gas-phase ion-pair formation e⁻ + ZrF4(NHMe2) → ZrF4⁻ + HNMe2⁺ + e⁻ by r²SCAN-D4//ωB97X-D3(BJ) (remark: not checked against measurements) -> minimum energy thermochemically required for the reaction at 0 K 8.48 eV
Hf$_{2}$Si$_{2}$O$_{5}$N$_{2}$ glass, reaction Si-O + HF → Si-F + H-O of one molecule with one Si-O bond, at one 1.62 Å bond picked for a low transition state, with the attacked Si bonded to 3 O and 1 N, and the leaving O to 2 Si at an angle of 132° to the bond by r²SCAN+rVV10 (remark: this method missed its lab check on reaction energies; a learned potential made the glass; other bonds change too; the search is unsure in glasses with a metal; the molecule splits at another bond first; the attacked bond doesn't fully break) -> Δ$_{r}$E relative to the infinitely separated molecule and glass, negative if exoergic -0.93 eV
single Mo adatom on one-layer MoS$_{2}$ by GGA-PBEsol (remark: the same calculation in r2SCAN+rVV10 missed its lab check on metal adatoms; functionals disagree on its spin) -> E$_{ads}$ (vs. isolated atom, negative = bound) -1.980 eV
OH-terminated amorphous HfO$_{2}$ (6.7 OH nm⁻²), surface O atom (bonded to 3 Hf; 3.9 Å below the adsorbate-free surface's top heavy atom) beside reacted F2 (split into 2 × F (on Hf)), coverage 0.84 per nm² by r²SCAN+rVV10 (remark: one small patch, and a learned potential made the glass; other products may be lower) -> smallest bond length d(O–Hf) 2.02 Å, maximum O–Hf bond length 2.16 Å
benzaldehyde adsorbed on bare Ru(0001), coverage 0.99 per nm², intact by vdW-DF2 -> shortest adsorbate–surface O–Ru distance 2.16 Å
amorphous Al$_{2}$O$_{3}$ surface with an OH density of 7.2 nm⁻², reaction O-H* + MoCp2H2 → O-MoH(C5H5)2* + H2 (MoCp2H2 = bis(cyclopentadienyl)dihydridomolybdenum), 1.11 nm² cell by ωB97M-V//r²SCAN+rVV10 (remark: r2SCAN+rVV10 missed its lab check on barriers; one patch of a glass that a learned potential made; the slab has a lower form) -> activation barrier relative to the adsorbed state 3.04 eV, apparent activation energy relative to the separated reactants 1.81 eV
bare copper (111) substrate, band of the bend of NH bonded to C and two Cu (the 3rd highest in wavenumber of 4 such; one mode per cell) at the reacting site after the step aniline → NHPh* + H* (aniline dissociates at a bond to H), 0.9 nm² cell by r²SCAN+rVV10 (remark: not checked against measurements; the product may have lower forms) -> per-cell infrared absorption intensity for light polarized normal to the surface 7.2 km/mol
OH-terminated SiO$_{2}$(101) (α-cristobalite, single silanols, 4.9 OH nm⁻²), etch step (*NH)(*O)2SiF + HF(g) + NH3(g) → (*NH)(*O)SiF2 + *OH + NH3(g) (HF breaking the Si-O back bond, with NH3 as the proton's relay; NH in place of one of the site's O neighbours), 1.63 nm² cell by RPBE//r²SCAN+rVV10 (remark: not checked against measurements) -> reaction energy from separated reactants to separated products 0.61 eV, reaction energy E$_{rxn}$ (separated reactants to separated products, best of the sites sampled) -0.05 eV, energy of reaction from infinitely separated reactants to surface-bound products prior to desorption 0.43 eV
gas-phase dissociative electron attachment e⁻ + NEt → H2CN + CH3⁻, parent molecule: ethylnitrene by CCSD(T)//ωB97X-D3(BJ) (remark: not checked against measurements) -> minimum energy thermochemically required for the reaction at 0 K 0.84 eV
fluorinated bixbyite In$_{2}$O$_{3}$(111), F areal density 3.4 × 10¹⁴ cm⁻², reaction InCl* + F* + SiCl4(g) → InCl2* + SiFCl3(g) at a top In atom (originally bonded to 3 O and 3 F), 1.78 nm² cell by r²SCAN+rVV10 (remark: not checked against measurements; a state may be metastable) -> ligand-uptake reaction energy -0.86 eV
transition state (TS) of the reaction Si(OCH$_{3}$)$_{3}$(CH$_{2}$CH$_{2}$CH$_{3}$)(g) + SiF(OH)(OSiH$_{3}$)$_{2}$(g) → Si(OCH$_{3}$)$_{2}$(CH$_{2}$CH$_{2}$CH$_{3}$)(OSiF(OSiH$_{3}$)$_{2}$)(g) + CH$_{3}$OH(g), singlet path; second reactant: a molecular model of a silanol beside a fluoride; surface modeled: silica by ωB97X-D3(BJ) -> r_Si–O (breaking bond) 1.81 Å, Mayer bond order (MBO) of the Si–O bond being broken 0.80, r_H–O (breaking bond) 1.27 Å, Mayer bond order (MBO) of the H–O bond being broken 0.35, incipient Si–O bond distance 1.97 Å, Mayer bond index for the forming Si-O bond 0.63
an interstitial O2 molecule in amorphous InGaZnO4, at a site beside a void where it rests at charge 0 as a triplet O2 molecule, with O bonded to In at 2.63 Å, and O bonded to no metal by HSE06 (relaxed in HSE06) (remark: a learned potential made the glass; not checked against measurements, and a related check on crystals missed; one site in one model) -> effective U parameter (correlation energy) -0.29 eV
TiO$_{2}$ in the anatase structure with Ti-site substitution of 7 Sn per 8 f.u., one quasi-random cell, stress-free, space group P-42m, the ideal anatase cell's axes a ≤ b by GGA-PBEsol (remark: the same calculation in PBEsol on the r2SCAN+rVV10 structure missed its lab check) -> aa component of the electronic dielectric tensor 4.39, ε$_{∞}$ along b 4.39, optical dielectric constant along the c axis 4.46
Ti_4 on clean tetragonal W$_{2}$N(001) (β-Mo$_{2}$N structure), lowest form found, unreacted with the surface by GGA-PBEsol (remark: the same calculation in r2SCAN+rVV10 missed its lab check; rests on an intact structure that is metastable against reacting with the surface; the surface is metastable, as it has a lower form) -> binding energy per atom relative to isolated adatoms (positive = bound) 0.50 eV, energy cost of splitting off one atom as an isolated adatom 1.17 eV, energy per atom relative to the bulk metal -0.16 eV, E$_{bind}$ per atom, free-atom reference (positive = stable) 5.99 eV, splitting energy into 2-atom + 2-atom adsorbed clusters 1.33 eV
bare AlAs(110) surface, reaction Zn (adatom) + Al (top layer) → Zn (top layer) + Al (adatom) (an adatom's exchange into the top layer), 1.36 nm² cell by rev-vdW-DF2//r²SCAN+rVV10 (remark: not checked against measurements) -> ΔE$_{rxn}$ 0.79 eV, ΔE$_{r}$ to the product at the lowest-energy site found 0.22 eV
hexagonal lanthanum oxide, Hf–vacancy complex (HfLa–VLa), in the lowest form on its migration path by HSE (remark: a rival form or path lies close; not checked against measurements) -> algebraically smallest eigenvalue of P$_{ij}$, the elastic dipole tensor, in the -2 charge state with E$_{F}$ at the valence-band edge (positive if the crystal expands) -4.8 eV, intermediate principal value of the elastic dipole tensor (positive = expansive) for charge state -2, Fermi level at the VBM 1.2 eV, largest principal value of the elastic dipole tensor in charge state -2 with the Fermi level at the VBM (positive for lattice expansion) 3.1 eV
gaseous ReS⁺, quintet, cation of: rhenium monosulfide by ωB97X-D3(BJ) -> d(Re–S) 2.067 Å
SiH$_{2}$OC(CH$_{3}$)(CHC(CH$_{3}$)(O)) on the Co/Si-terminated CoSi(100) surface by rev-vdW-DF2 -> maximum C–C bond distance in the adsorbate 1.52 Å, length of the C–O bond in the adsorbed state 1.43 Å, length of the O–Si bond in the adsorbed state 1.67 Å, longest Si-H bond length in the adsorbate 1.81 Å
ZnS (space group F-43m), Frank partial of vacancy type, Burgers vector 1/3⟨111⟩, line along ⟨110⟩, fault plane (111), lowest core structure found, dipole array with cores 19 Å apart by r²SCAN (remark: not checked against measurements) -> most acute bond angle at the sulfur core 88 deg, widest bond angle at the sulfur core 126 deg, minimum relative change in atomic Voronoi volume at the S core, relative to bulk -8.4 %, maximum change in atomic Voronoi volume relative to bulk at the S core 9.5 %
clean monoclinic ZrO$_{2}$($\bar{1}$11) slab, surface Zr atom (bonded to 6 O, and to O of the adsorbate; 0.8 Å below the adsorbate-free surface's top heavy atom; one of 2 alike) beside intact adsorbed acetic acid, coverage 0.75 per nm² by r²SCAN+rVV10 (remark: at best metastable, as a reacted form is lower) -> smallest bond length d(Zr–O) 1.99 Å, maximum Zr–O bond length 2.46 Å, bond length between surface Zr and adsorbate O 2.28 Å
Si dangling bond (backed by three Si) near the interface of HfO2/SiO2 on Si(001) (model 2), 0.8 Å into the Si from interface 1, the upper (001) face of Si against SiO2, Fermi level at the VBM of Si, against H2 molecules by HISS (remark: one site in one model; not checked against measurements) -> E$_{f}$ from the H-passivated site, q = +1 1.09 eV, E$_{f}$ from the H-passivated site, q = 0 1.24 eV, E$_{f}$ from the H-passivated site, q = -1 2.40 eV
gas-phase dissociative electron attachment e⁻ + MoCpH(CO)2 → MoCpH(CO)⁻ + CO by r²SCAN-D4//ωB97X-D3(BJ) (remark: not checked against measurements; a ground state's spin is unsure) -> minimum energy thermochemically required for the reaction at 0 K 0.94 eV
cleavage of the NiCl$_{2}$–H$_{2}$O bond in gas-phase NiCl$_{2}$(OH$_{2}$) by CCSD(T)//ωB97X-D3(BJ) (remark: not checked against measurements) -> dissociation energy at 0 K 0.78 eV
the gas-phase dissociative electron attachment e⁻ + Ru(O2CH) → Ru + O2CH⁻ by r²SCAN-D4//ωB97X-D3(BJ) (remark: not checked against measurements; an atom's spin-orbit lowering may be too small) -> minimum energy thermochemically required for the reaction at 0 K 0.28 eV